DFT results

At the r2SCAN level, monoclinic K3Cd2OsO6 [C2/m, No. 12] shows a magnitude of m_s(Os) with SOC of 1.35 Bohr magnetons.
At the r2SCAN level, tetragonal Dy5Au2Sb [I4/mcm, No. 140] shows a (ρλ)_max (worst transport axis) of 29.6 ×10⁻¹⁶ Ω m².
At the r2SCAN level, SrCuZnAl [R3m] shows an imaginary part of the interband dielectric function at 3 eV of 6.2 and an imaginary part of the interband dielectric function at 5 eV of 4.5.
At the r²SCAN+rVV10 level, cubic Cs2NaRhI6 [Fm-3m, No. 225] shows an atomic volume of 38.7 Å^3/atom.
According to r2SCAN, tetragonal LaMgRhGe2 [I-4m2, No. 119] has an atomic volume of 19.8 Å^3/atom.
At the r²SCAN+rVV10 level, RbLaCdTe3 [Cmcm] shows an energy offset between the first and second valence bands of 0.00 eV.
At the r²SCAN+rVV10 level, (H3O)Al(H5O2)F5·2H2O [Pc] shows an average net Bader charge per Al atom of 2.64 e, an average net Bader charge per O atom of -1.26 e, an average net Bader charge per H atom of 0.66 e and an average net Bader charge per F atom of -0.86 e.
According to r²SCAN+rVV10, monoclinic Ba3Ag2P4 [C2/m, No. 12] has a λ_dip (reflectance) of 610 nm and a reflectivity at the bottom of the spectral dip of 32 %.
According to r²SCAN+rVV10, monoclinic C6H8Cl2N4 [C2/c, No. 15] has an electron effective mass along b of 20 m_0, a m_e* at 10° from the (100) plane normal of 20 m_0 and an electron effective mass m_e* at 10° from c of 24 m_0.
At the r²SCAN+rVV10 level, rhombohedral BaSrIrCu [R3m, No. 160] shows an unsigned quadrupole coupling constant (QCC) of Sr of 8.52 MHz, a highest zero-field quadrupole resonance frequency of the Sr nuclei of 1.42 MHz, an electric field gradient (EFG) V_zz at copper nuclei of 4.08 ×10²¹ V/m², an asymmetry parameter η of the Cu EFG tensor of 0.00, an unsigned quadrupole coupling constant (QCC) of Cu of 21.7 MHz and a highest zero-field quadrupole resonance frequency of the Cu nuclei of 10.9 MHz.
At the r2SCAN level, tetragonal La2Au4InGe3 [P-4m2, No. 115] shows an electric field gradient (EFG) V_zz at lanthanum nuclei of 5.17 ×10²¹ V/m², an asymmetry parameter η of the La EFG tensor of 0.67, an unsigned quadrupole coupling constant (QCC) of La of 25.8 MHz, a highest zero-field quadrupole resonance frequency of the La nuclei of 5.26 MHz, an electric field gradient (EFG) V_zz at indium nuclei of -12.1 ×10²¹ V/m² and an asymmetry parameter η of the In EFG tensor of 0.00.
According to r2SCAN, monoclinic SrNF [C2/m, No. 12] has an unsigned quadrupole coupling constant (QCC) of N of 0.144 MHz, a highest zero-field quadrupole resonance frequency of the N nuclei of 0.132 MHz, an electric field gradient (EFG) V_zz at fluorine nuclei of 0.62 ×10²¹ V/m² and an asymmetry parameter η of the F EFG tensor of 0.74.
According to r2SCAN, tetragonal Ba2InAl4Ge3 [P-4m2, No. 115] has an unsigned quadrupole coupling constant (QCC) of In of 220 MHz and a highest zero-field quadrupole resonance frequency of the In nuclei of 36.7 MHz.
At the r2SCAN level, Ta3NbRu [C2/m] shows a colour parameter L* of 82, an a* coordinate in CIELAB color space of 0.00, a b* (CIELAB color) of 4 and a C* of 4.
At the r2SCAN level, hexagonal BaPd3Si2 [P6/mmm, No. 191] shows an atomic volume of 18.8 Å^3/atom.
According to r2SCAN, SrGa [Cmcm] has a Sr 4d partial density of states at the Fermi level per eV per Sr atom of 0.57, a Ga 4s partial density of states at the Fermi level per eV per Ga atom of 0.018 and a Ga 4p partial density of states at the Fermi level per eV per Ga atom of 0.89.